Computed values

one Pd atom on a free-standing graphene membrane with a H-terminated nanopore made by removing one six-membered ring, with 6 rim atoms bearing one H each; HSE06+rVV10 on r2SCAN+rVV10 geometries (remark: the same calculation in r2SCAN+rVV10 missed its lab check); binding energy (at its deepest site, against the free atom, positive if bound): 1.38 eV; energy relative to the free atom (at the transition state for passing through): -0.50 eV; energy relative to an adatom on the pristine sheet (at its deepest site): -0.20 eV; energy relative to an adatom on the pristine sheet (at the transition state for passing through): 0.69 eV
a-HfO2 on a-In3GaZn2O8, O atom (bonded to 1 Sn at 2.06 Å, 1 Zn at 2.22 Å and 2 In at 2.25 to 2.40 Å; bonded to the added Sn; 4.5 Å into the amorphous In3GaZn2O8 from the interface) at Sn on In's site with added H (charge +2; 4.4 Å into the amorphous In3GaZn2O8 from the interface) in a stack; PBEsol ΔSCF on HSE06 geometries (remark: atoms' shifts narrowly missed their lab check; one small model of the interface); core-level O 1s binding-energy shift (relative to the mean line inside the amorphous In3GaZn2O8 without the defect): 0.48 eV; initial-state part of the O 1s shift (relative to the mean line inside the amorphous In3GaZn2O8 without the defect): 0.77 eV; final-state (screening) part of the O 1s shift (relative to the mean line inside the amorphous In3GaZn2O8 without the defect): -0.29 eV
one Zr atom on free-standing graphene with a divacancy whose 4 rim atoms each carry one H; rev-vdW-DF2 on r2SCAN+rVV10 geometries (remark: not checked against measurements; leaving the opening costs more); barrier to pass through the sheet from where it lands: 1.25 eV
gas-phase reaction Al(NH2)2(NMe2) → Al(NH2)(NMe2) + NH2; a collision-limit estimate on r2SCAN-D4//PBE0-D3(BJ) (remark: not checked against measurements); log10 of an upper bound on the high-pressure rate constant in s⁻¹ (200 °C): -28.1; log10 of an upper bound on the high-pressure rate constant in s⁻¹ (300 °C): -20.0; log10 of an upper bound on the high-pressure rate constant in s⁻¹ (400 °C): -14.4
bare Mo(110), triethylaluminium adsorbed on a full inhibitor layer of butanethiol (bound by BuSH → C4H9S* + ½ H2; 5.9 per nm²), less one molecule per cell,, 1.54 nm² cell; r2SCAN+rVV10 (remark: not checked against measurements); molecular adsorption energy (negative if bound): -0.53 eV
amorphous mixed oxide of indium, gallium and zinc in the atomic proportions 3:2:1, In atom (neighbours O at 2.08, 2.10, 2.17, 2.17 and 2.18 Å; nearest metal In at 3.10 Å; 4.93 Å from the defect) at an O vacancy (charge +1; the missing O was bonded to 3 In and 1 Ga; nearest metals Ga at 1.8 Å, In at 2.3 Å, In at 2.6 Å, In at 2.7 Å and In at 3.7 Å); HSE06 on r2SCAN geometries (remark: not checked against measurements; a learned potential made the glass; this method's Ga and In couplings were 30 to 70% too small in two measured radicals; the isotropic part lacks core polarization; this form is never the stable one in HSE06); isotropic ¹¹⁵In hyperfine coupling: 82.8 MHz; principal ¹¹⁵In hyperfine value (smallest in size): 81.6 MHz; principal ¹¹⁵In hyperfine value (middle in size): 81.7 MHz; principal ¹¹⁵In hyperfine value (largest in size): 85.2 MHz
amorphous SiO2 with 4.1 OH per nm², C atom (in C2H6ClSi; bonded to 3 H and Si; one of 2 alike) of the adsorbed product of the step O-H* + SiMe3Cl → O-SiMe2Cl* + CH4, coverage 0.69 per nm²; r2SCAN on r2SCAN+rVV10 geometries (remark: one small patch, and a learned potential made the glass; the surface is metastable, as it has a lower form; the product may have lower forms); Bader charge of C (ground state): -0.76 e; Bader charge of C (with the core hole, counting its charge): -1.39 e; adsorbate's gain of Bader electrons with the core hole (which overstates the charge transfer): 0.07; range of the initial-state C 1s shifts over the like atoms (highest less lowest): 0.08 eV
wurtzite AlN with Zn on 8.33% of the cation sites and Ti on 8.33% of the cation sites, (0001) film at -2% biaxial strain, one quasi-random Al40Zn4Ti4N48 cell; LDA (remark: not checked against measurements); static permittivity perpendicular to c (at fixed strain): 8.86; static permittivity along c (at fixed strain): 11.19